DFT results

At the r2SCAN+rVV10 level, one Rh adatom at the A step of Au(111), the step with a square microfacet (remark: this method missed its lab check on metal adatoms; the adatom is metastable, as it's lower once it enters or rearranges the surface) shows an Ead at the lower side of the step edge (isolated-atom reference, negative = stable) of -4.179 eV.

According to PBEsol, a lone Mo adatom on the Ti-alloyed Al(111) surface, with Ti in 25% of top-layer sites (remark: the same calculation in r2SCAN+rVV10 missed its lab check on metal adatoms; the added element's arrangement is assumed) has an adsorption energy referenced to the isolated gas-phase atom (negative if bound) of -3.846 eV.

At the r²SCAN level, Cr solute at the Σ19 (116)/[11̄0] symmetrical tilt grain boundary of bcc Mo (substitutional at the most open Mo site, one solute per 0.61 nm²) (remark: this method missed its lab check) shows a dopant or impurity segregation energy, bulk Mo substitutional site as zero (negative if trapped) of -0.13 eV.

According to LAK on r2SCAN geometries, a metal with a share of the trapped electrons at interstitial H (charge -1; with two electrons trapped on metals) in amorphous multicomponent oxide with In, Ga and Zn cations in a mole ratio of 4:1:1 (remark: such values missed their lab check, which had only other elements; a learned potential made the glass; some sites may ionize in a larger cell; some sites aren't minima in HSE06; most sites include a lasting rearrangement of the glass; most sites are probably less stable than at charge +1) has an unsigned ¹¹⁵In QCC (C_Q), avg. of 46 In sites of 268 MHz, a ¹¹⁵In C_Q magnitude (min. of 46 In sites) of 71 MHz, a ¹¹⁵In C_Q magnitude (max. of 46 In sites) of 447 MHz, a 1σ width of the distribution of indium-115 quadrupolar coupling (C_Q) magnitudes over 46 In sites of 79 MHz, a ¹¹⁵In NMR quadrupolar coupling magnitude abs(C_Q), averaged over the 13 sites with 3 In–O bonds each of 315 MHz and a ¹¹⁵In NMR quadrupolar coupling magnitude abs(C_Q), averaged over the 23 sites with 4 In–O bonds each of 257 MHz.

At the LAK on r2SCAN+rVV10 geometries level, 2H-WSe₂ (space group P63/mmc) with Br replacing 1% of the Se atoms (3.2×10²⁰ cm⁻³) (layered bulk crystal, periodic neutral dopants, pristine r2SCAN+rVV10 cell, no SOC) (remark: the same calculation in HSE06 missed its lab check) shows a theoretical energy gap change due to doping, between the band edges of host character of -0.036 eV.

According to r2SCAN on HSE06 geometries, a tungsten atom occupying a germanium lattice site in argutite (germanium(IV) oxide) (charge +1, spin 1/2, about D2h symmetry, nucleus: W with 6 O at 1.92 to 1.94 Å, part of the defect and with the most spin) (remark: transition-metal guests' couplings missed their lab check; the orbital term is left out, and may be large; the isotropic part lacks core polarization; in a test radical the isotropic part was over 25% off the all-electron value) has a ¹⁸³W anisotropic HFCC (A∥ − A_iso)/2 of -28.9 MHz.

At the ωB97X-D3(BJ) level, an intermediate in the gas-phase ligand metathesis NiCl₂ + In(CH₃)₃ → Ni(CH₃)Cl + In(CH₃)₂Cl (triplet, both the breaking and the forming bonds present) shows an entropy change from the isolated reactants at 298 K and 1 bar of -158.6 J/(mol K), a sum of Hirshfeld charges on the atoms of the first reactant of -0.18 e and a total spin population on the atoms of the first reactant of 1.86.

According to ωB97M-V/SMD//B3LYP-D4, water-induced Ge–Si bond scission in aqueous Ge(SiH₃)(OH)₂-SiH₃ (a molecular model of SiGe) (in neat water with 4 additional explicit waters, associative route) (remark: this method missed its lab check; the change with temperature is unreliable; ωB97M-V's barriers for Ge and SiGe are far above those from measured etch rates) has a maximum Gibbs energy rise from the reactants or any minimum to a later transition state at 80 °C of 168.5 kJ/mol, a common logarithm of the transition-state theory (TST) rate per bond per second in pure water at 80 °C of -12.0, a maximum Gibbs energy rise from the reactants or any minimum to a later transition state at 160 °C of 185.0 kJ/mol and a common logarithm of the transition-state theory (TST) rate per bond per second in pure water at 160 °C of -9.4.